DFT results

*CCO → *C2 + *O over Ru(10-15) by rev-vdW-DF2 (remark: this method missed its lab check) → activation barrier relative to the adsorbed reactant 1.14 eV
bond-breaking step that turns adsorbed AlH(CH<sub>3</sub>) into adsorbed Al(CH<sub>3</sub>) plus hydrogen adatom on Al/Co-terminated CoAl(110) by rev-vdW-DF2 (remark: this method missed its lab check) → activation barrier relative to the adsorbed reactant 0.02 eV
the reaction H2O* → OH* + H* on Rh(111) by r2SCAN+rVV10//rev-vdW-DF2 (remark: the same calculation in rev-vdW-DF2 missed its lab check; the slab's lower magnetic state isn't used) → activation barrier relative to the adsorbed reactant 0.97 eV, apparent activation energy relative to the gas-phase reactant 0.32 eV
*BF<sub>2</sub> → *BF + *F over Mo(111) by r2SCAN+rVV10//rev-vdW-DF2 (remark: the same calculation in rev-vdW-DF2 missed its lab check) → activation barrier relative to the adsorbed reactant 0.46 eV
surface reaction cyclo[C(C)CCHCHCH](a) → CCHCHCHCC(a) on the Ir(211) facet by RPBE//rev-vdW-DF2 → activation barrier relative to the adsorbed reactant 1.53 eV
the reaction CH3NCH* → CH3N* + CH* on Si-terminated C49-TiSi2(021) (axes a < c < b) by optB88-vdW//rev-vdW-DF2 (remark: the same calculation in rev-vdW-DF2 missed its lab check) → activation barrier relative to the adsorbed reactant 0.67 eV
*NH<sub>2</sub> → *NH + *H over Cu(111) by optB88-vdW//rev-vdW-DF2 (remark: the same calculation in rev-vdW-DF2 missed its lab check) → activation barrier relative to the adsorbed reactant 1.49 eV
oxygen loss from adsorbed MoO<sub>2</sub>Cl (MoO<sub>2</sub>Cl* → MoOCl* + O*) on the Mo/Si-terminated (110) slab of tetragonal MoSi<sub>2</sub> by RPBE//rev-vdW-DF2 → activation barrier relative to the adsorbed reactant 0.38 eV